crystal  space group  functional  remark  formation energy [eV per atom]
Pb3Ag2Zn2P4  P-3m1  r²SCAN  -  -0.02
tetragonal Sr2IrO4  P4/mmm  r²SCAN  -  -2.14
ZrAu4  I4/m  PBEsol  -  -0.47
tetragonal Mg2TaPt4Si3  P-4m2  r2SCAN+SOC  -  -0.65
cubic TaPt2  Fd-3m  r²SCAN  -  -0.27
rhombohedral CdGeN2  R-3m  LDA  doubtful: it includes the strain energy of another functional's geometry  0.67
trigonal CaCu2AsSb  P3m1  optPBE-vdW  -  -0.37
orthorhombic PdSiTe  Pca21  SCAN  doubtful: it includes the strain energy of another functional's geometry  -0.34
orthorhombic Cd2HgSSe2  Cmc21  SevenNet-l3i5 (machine-learned potential)  -  -0.47
tetragonal UCoP2  P4/nmm  PET-OMat-S (machine-learned potential)  -  -0.82
Ni5CuSb2  R-3m  PBEsol  -  -0.12
monoclinic PtAuSe2  P2/m  r²SCAN  -  -0.21
triclinic MnNi4Au  P-1  SevenNet-l3i5 (machine-learned potential)  not the ground state  0.04
triclinic C10H8Br2Cl2Sb2Pt  P-1  GAM  doubtful: it includes the strain energy of another functional's geometry  0.01
orthorhombic Ge3Pb5  Fmm2  WC  doubtful: it includes the strain energy of another functional's geometry  0.28
trigonal NbSiC2  P3m1  SevenNet-l3i5 (machine-learned potential)  -  0.01
tetragonal Ti2WP2  P4/mbm  vdW-DF2  -  -0.60
AlPb2TaO6  Fm-3m  RPA@r2SCAN  doubtful: it includes the strain energy of another functional's geometry  -2.45
rhombohedral NpCo2  R-3m  PET-OMat-S (machine-learned potential)  doubtful  -0.07
orthorhombic BaIr2Sn5  Immm  r²SCAN  -  -0.36
trigonal V2Fe  P-3m1  RPA@PBEsol  doubtful: it includes the strain energy of another functional's geometry  -0.15
In3GaV4O16  C2  MS2  doubtful: it includes the strain energy of another functional's geometry  -2.15
tetragonal Ba2Zn7Ga  P-4m2  optPBE-vdW  -  -0.28
tetragonal ordered Sr0.5Ca0.5Te2  P4/nbm  LDA  -  -1.13